1. hydroxylated wurtzite ZnO(0001), with 5.6 bridging OH per nm², surface Zn atom (bonded to 3 O, and to N of the adsorbate; 1.4 Å below the adsorbate-free surface's top heavy atom) beside intact adsorbed pyridine, coverage 0.92 per nm²: PBEsol ΔSCF on r2SCAN+rVV10 geometries (remark: the slab has an unscreened polarization field; the slab's own field lowers the top's lines by roughly 0.2 eV against the substrate's; a bond of the surface opens) ΔE$_{B}$(Zn 2p3/2) relative to the substrate line 0.27 eV